compound  symmetry  case  theory  result
STeZn2  Cm, No. 8  -  r²SCAN  κ_L along the highest-κ direction at 300 K (r2SCAN, BTE) 12.24 W/m-K
AgGeTe3Zn  P21/c, No. 14  -  MPB, on r2SCAN with the gap of HSE06  minimum pitch between two waveguides at 1550 nm 1160 nm
Lu2O12W3  R-3c, No. 167  -  r²SCAN  crystal density 5.08 g/cm^3; decomposition energy ΔE_d (compound minus competing phases) -5 meV atom⁻¹; cohesive energy 6.75 eV atom⁻¹
Sc4C3  I-43d  -  AMSET without the carriers' screening of phonons (r2SCAN's bands fitted to HSE06's, with spin-orbit coupling)  relative contribution of polar optical phonons to hole scattering in the pure crystal at 600 K 97 %; AMSET p-type PF_best/PF_worst at 600 K and the optimal doping for the best axis 1.0; maximum p-type power factor along the best axis at 600 K from AMSET 26.3 μW/(cm K²); AMSET electrical conductivity at 600 K for a hole concentration of 10¹⁹ cm⁻³ 205 S/cm; AMSET carrier mobility at a p-type doping level of 10¹⁹ cm⁻³ and T = 600 K 128 cm²/(V s)
CuPt-ordered AsGa2P  -  (11-26) surface plane  r2SCAN+rVV10  surface energy σ 1.11 J/m^2
AcGe2NiSi  I4mm, No. 107  -  r²SCAN  room-temperature resistivity 13.2 uOhm cm
AgScSe2  I41/amd, No. 141  (101) surface plane  r²SCAN  surface energy σ 0.31 J/m^2
Cd11Ge2Te11  Pmm2, No. 25  -  r2SCAN+rVV10  K_0 43 GPa